SiBrCl2 adsorbed on Si-terminated tetragonal MoSi2(112); rev-vdW-DF2; net charge of the adsorbed species by Bader analysis: -0.30 e; work function change upon adsorption at one adsorbate per 1.24 nm²: 0.43 eV; highest-frequency harmonic mode of the adsorbate: 533 cm⁻¹
Ru(tmm)(CO)3 adsorbed on Ru(0001) precovered with 5.0 O per nm², 1.59 nm² cell, tmm: trimethylenemethane; rev-vdW-DF2; net charge of the adsorbed species by Bader analysis: -0.70 e; ΔΦ (after minus before adsorption): -0.45 eV; highest-frequency harmonic mode of the adsorbate: 3114 cm⁻¹
NH3 on hydroxylated α-Al2O3(0001) with 15.3 bridging OH per nm², undissociated, 0.73 molecules/nm²; r2SCAN+rVV10; net charge of the adsorbed species by Bader partitioning: 0.04 e; vacuum energy level shift on adsorption: 0.15 eV
InMe3 adsorbed on Si(100)-(2×1), with one H on each dimer atom, coverage 0.85 per nm², intact; r2SCAN+rVV10 (remark: at best metastable, as a reacted form is lower in r2SCAN+rVV10); net charge of the adsorbed species by Bader partitioning: -0.04 e; vacuum energy level shift on adsorption: 0.13 eV
Ti(cyclo[CCHCHCHCH]) adsorbed on Si-terminated C54-TiSi2(111); rev-vdW-DF2; net charge of the adsorbed species by Bader analysis: 0.05 e; work function change upon adsorption at one adsorbate per 1.36 nm²: -0.31 eV; highest-frequency harmonic mode of the adsorbate: 3145 cm⁻¹
H2 adsorbate on the (0001) surface of α-quartz SiO2 with a geminal silanol coverage of 9.7 per nm², undissociated, 0.70 molecules/nm²; r2SCAN+rVV10; net charge of the adsorbed species by Bader partitioning: 0.00 e; vacuum energy level shift on adsorption: -0.01 eV
cyclo[CH2CH2CH2CH2CH2CH] adsorbed on Rh(111); rev-vdW-DF2; net charge of the adsorbed species by Bader analysis: -0.03 e; work function change upon adsorption at one adsorbate per 1.01 nm²: -0.88 eV; highest-frequency harmonic mode of the adsorbate: 2969 cm⁻¹
CH2F2 on β-Si3N4(0001) with surface coverages of 6.0 NH2/nm² and 6.0 NH/nm², undissociated, 0.67 molecules/nm²; r2SCAN+rVV10; net charge of the adsorbed species by Bader partitioning: -0.04 e; vacuum energy level shift on adsorption: 0.29 eV
pyridine adsorbed on bare bixbyite In2O3(111), undissociated, 0.56 molecules/nm²; r2SCAN+rVV10; net charge of the adsorbed species by Bader partitioning: 0.08 e; vacuum energy level shift on adsorption: -0.66 eV
Mo(NH)(PF3)4 adsorbed on the Mo/N-terminated (001) surface of β-Mo2N; rev-vdW-DF2 (remark: some starts fell apart, so it may be short-lived); net charge of the adsorbed species by Bader analysis: -1.62 e; work function change upon adsorption at one adsorbate per 1.62 nm²: 0.77 eV; highest-frequency harmonic mode of the adsorbate: 3322 cm⁻¹
Ir(cyclo[CCH2CH2CHCHCH2CH2CH])(EtCp) adsorbed on Ir(111); rev-vdW-DF2; net charge of the adsorbed species by Bader analysis: 0.01 e; work function change upon adsorption at one adsorbate per 1.61 nm²: -1.37 eV; highest-frequency harmonic mode of the adsorbate: 3063 cm⁻¹
pyrrole adsorbed on TiN(111), with a full layer of NH in the places of the next N, undissociated, 1.08 molecules/nm²; r2SCAN+rVV10 (remark: an idealized termination); net charge of the adsorbed species by Bader partitioning: -0.03 e; change in surface work function due to the adsorbate: 0.80 eV
SiMe3(OMe) adsorbed on diamond(100)-(2×1), with one H on each dimer atom, undissociated, 0.99 molecules/nm²; r2SCAN+rVV10; net charge of the adsorbed species by Bader partitioning: -0.01 e; vacuum energy level shift on adsorption: -0.22 eV
MoHF5 adsorbed on the Mo (110) facet; rev-vdW-DF2 (remark: some starts fell apart, so it may be short-lived); net charge of the adsorbed species by Bader analysis: -1.90 e; work function change upon adsorption at one adsorbate per 1.12 nm²: 1.01 eV; highest-frequency harmonic mode of the adsorbate: 1513 cm⁻¹
Hf(NMe2)4 adsorbed on bare Si0.5Ge0.5(100), with buckled dimers (p(2×2)), undissociated, 0.82 molecules/nm²; r2SCAN+rVV10 (remark: one random arrangement of the alloy; a bond of the surface opens; some Bader basins are ill defined); net charge of the adsorbed species by Bader partitioning: -0.35 e
SiH(NMe2)3 adsorbed on a free monolayer of MoS2, with one top S in 16 missing, undissociated, 0.72 molecules/nm²; r2SCAN+rVV10 (remark: the gap nearly closes, so it's sensitive to the cell and method); net charge of the adsorbed species by Bader partitioning: 0.02 e; vacuum energy level shift on adsorption: -0.33 eV
Zr(NEtMe)4 adsorbed on bare Pt(111), undissociated, 0.60 molecules/nm²; r2SCAN+rVV10; net charge of the adsorbed species by Bader partitioning: 0.72 e; change in surface work function due to the adsorbate: -1.60 eV
oxygen adatom on the (111) surface of copper; rev-vdW-DF2; net charge of the adsorbed species by Bader analysis: -0.94 e; work function change upon adsorption at one adsorbate per 0.9 nm²: 0.22 eV; highest-frequency harmonic mode of the adsorbate: 438 cm⁻¹
CH4 on the bare (111) surface of bixbyite Y2O3, undissociated, 0.52 molecules/nm²; r2SCAN+rVV10; net charge of the adsorbed species by Bader partitioning: -0.02 e; vacuum energy level shift on adsorption: -0.10 eV
WO(CH3)Cl3 adsorbed on the W (110) facet; rev-vdW-DF2 (remark: some starts fell apart, so it may be short-lived); net charge of the adsorbed species by Bader analysis: -1.75 e; work function change upon adsorption at one adsorbate per 1.14 nm²: 0.08 eV; highest-frequency harmonic mode of the adsorbate: 3045 cm⁻¹
atomic Al adsorbed on Al/Ni-terminated NiAl(110) precovered with 3.2 I per nm², supercell area of 0.94 nm²; rev-vdW-DF2; net charge of the adsorbed species by Bader analysis: 0.70 e; ΔΦ (after minus before adsorption): -0.09 eV; highest-frequency harmonic mode of the adsorbate: 236 cm⁻¹
SiClCH3* on Si-terminated TaSi2(10-12); rev-vdW-DF2; net charge of the adsorbed species by Bader analysis: -0.06 e; work function change upon adsorption at one adsorbate per 1.53 nm²: -0.07 eV; highest-frequency harmonic mode of the adsorbate: 3029 cm⁻¹
TiCp2 adsorbed on Al-terminated Al3Ti(110); rev-vdW-DF2 (remark: a bond is so stretched that an adsorbate may be little more than its pieces; some starts fell apart, so it may be short-lived); net charge of the adsorbed species by Bader analysis: -0.22 e; work function change upon adsorption at one adsorbate per 1.87 nm²: -0.38 eV; highest-frequency harmonic mode of the adsorbate: 3152 cm⁻¹
SiCl2CH2CHCH2 on the mixed cobalt/silicon-terminated CoSi2 (110) surface; rev-vdW-DF2; net charge of the adsorbed species by Bader analysis: -1.24 e; work function change upon adsorption at one adsorbate per 1.21 nm²: 0.02 eV; highest-frequency harmonic mode of the adsorbate: 2975 cm⁻¹